Computed values

α-In2Se3-type monolayer of GaInSe3 (Se-Ga-Se-In-Se from the bottom), reversed form (fourfold metal above) on the polar form's lattice, polar form being the one with its fourfold metal below
functional: DFT-PBEsol
remark: not checked against measurements
valence band maximum relative to the vacuum above: -5.196 eV
conduction band minimum relative to the vacuum above: -4.130 eV

bare GaAs (110) substrate, O atom (bonded to H and C) of intact adsorbed HCOOH, surface coverage 0.74 nm⁻²
functional: HSE06 ΔSCF on r2SCAN+rVV10 geometries
remark: its lab check passed, but had no case like this; less sure, as electrons probably drifted into a level that the hole pulls down
core-level O 1s binding energy (from the vacuum level of the adsorbate-free surface, calibrated to one measured line): 539.19 eV

amorphous Ga-Zn oxide (Ga:Zn = 1:2), O atom (neighbours Ga at 1.86 Å (which has 5 O), Zn at 1.97 Å (4 O), Zn at 1.99 Å (4 O), Zn at 2.28 Å (3 O); 2.77 Å from the defect) at interstitial H (charge -1; as H on metal; nearest metals Zn at 1.6 Å, Ga at 2.9 Å, Zn at 3.0 Å, Zn at 3.2 Å and Ga at 3.4 Å)
functional: r2SCAN ΔSCF
remark: not checked against measurements; a learned potential made the glass; usually not the lowest form at this charge; without the cell's charged background, about 0.2 eV higher per unit of positive charge
core-level O 1s binding-energy shift (relative to its element's mean in the defect-free film): -0.21 eV

4H-silicon carbide, complex of substitutional beryllium on the silicon site and an interstitial oxygen atom, 4H polytype, charge -1, spin 1/2, on the quasi-cubic site of Si, about Cs symmetry, nucleus: C with 1 O at 1.36 Å and 2 Si at 1.81 Å, with the most spin
functional: DFT-HSE06
isotropic ¹³C hyperfine coupling a: 76.3 MHz
axial ¹³C hyperfine coupling b (A∥ = a + 2b): 67.7 MHz
net spin on the atom (in its Voronoi cell): 0.679 electrons
net s spin on the atom (in its PAW sphere): 0.023 electrons
net p spin on the atom (in its PAW sphere): 0.361 electrons

solid Cr(C2HF2N)(CO)5 (C2HF2N has SMILES [C-]#[N+]C(F)F), P-1 molecular crystal with 2 formula units in the primitive unit cell
functional: rev-vdW-DF2
remark: this method missed its lab check on differences between like compounds
change in zero-point energy on sublimation: -4.7 kJ/mol

single-layer H-MoTe2 atop a polar single layer of α-In2Se3-structured Ga2Te3, 2×2 on √3×√3 cells, rotated by 30°, the polar layer strained to fit, the polar layer's dipole away from H-MoTe2, which lies on its sixfold side
functional: rev-vdW-DF2 with spin-orbit coupling
remark: not checked against measurements; rough, as the gap is nearly or fully closed
valence band maximum relative to the vacuum above (at Γ in the supercell's folded zone): -4.897 eV
share of the valence band maximum on layer 1 from the bottom: 100 %
share of the valence band maximum on layer 2 from the bottom: 0.00 %
conduction band minimum relative to the vacuum above (at 0.13 of the way from M to K in the supercell's folded zone): -4.936 eV
share of the conduction band minimum on layer 1 from the bottom: 95 %
share of the conduction band minimum on layer 2 from the bottom: 5 %

an O vacancy with added S near the interface of amorphous La2O3 on amorphous SiO2, 1.8 Å into the amorphous La2O3 from interface 1
functional: DFT-r2SCAN
remark: one site in one model; a metastable level in HSE06; the glass itself may hold the carrier; the defect moves or rebonds away from this site; includes a wider rearrangement of the stack; an unsure charge correction; its depth differs with its charge; the same calculation in HSE06 missed its lab check
transition level above valence band of amorphous La2O3 (+5/+4): 0.69 eV
transition level above valence band of amorphous La2O3 (+3/+2): 0.32 eV

interstitial H in amorphous In2O3 (in cells of 150 atoms), number of atoms: 150, sample index: 1
functional: DFT-r2SCAN
remark: a learned potential made the glass; not checked against measurements; the RPA puts such levels lower in energy
transition level below conduction band (+1/-1, between each charge's most stable site, counting only the hydride at -1): -1.60 eV

amorphous Si3N4 with 4.3 NH2/nm² and 4.3 NH/nm², band of the rock of CH3 bonded to Si (mixed with the wag of NH2 bonded to Si; the 4th highest in wavenumber of 4 such; one mode per cell) at the reacting site after the step N-H* + SiMe3(NMe2) → N-SiMe3* + HNMe2, A_cell = 1.2 nm²
functional: r2SCAN+rVV10
remark: such values missed their lab check in r2SCAN+rVV10; one small patch, and a learned potential made the glass; the product may have lower forms
harmonic wavenumber: 661 cm-1
harmonic wavenumber with D in place of H: 498 cm-1

SiH2Cl2(ads) → SiH2Cl(ads) + Cl(ads) on TiSi2(111) (C54 phase, Si termination, I precoverage 5.9 nm⁻²), lateral cell area: 1.36 nm²
functional: rev-vdW-DF2
remark: the layer has a lower arrangement that the search missed; the surface itself rearranges; counts from the reactant's rearranged layer; the saddle is mainly another motion than the bond's breaking
Si-Cl distance in the transition state (breaking bond): 3.27 Å
magnitude of the transition state's imaginary frequency (rigid slab): 57 cm-1
net Bader charge on the adsorbate in the transition state: -0.86 e
zero-point correction to the forward barrier: -0.05 eV

Y2Si2O7 (amorphous), one Ar atom, lowest-energy site in one cell, centered 2.52 Å from the nearest atom of the pristine glass, shortest contact Ar–O 2.70 Å
functional: PBE0-D3(BJ) on r2SCAN+rVV10 geometries
remark: not checked against measurements; a learned potential made the glass
solution energy (from the free gas, negative if bound): 0.49 eV

magnesia, complex of substitutional boron on the magnesium site and an interstitial hydrogen atom, charge +1, spin 1/2, about Cs symmetry, nucleus: O with 5 Mg at 1.99 to 2.07 Å, 2.79 Å from the atom with the most spin, mean of 2 alike
functional: PBEsol on HSE06 geometries
remark: this charge is never the stable one
isotropic ¹⁷O hyperfine coupling a: -20.1 MHz
axial ¹⁷O hyperfine coupling b (A∥ = a + 2b): -4.76 MHz
quadrupole coupling eQVzz/h of ¹⁷O: 1.05 MHz
net spin on the atom (in its Voronoi cell): 0.030 electrons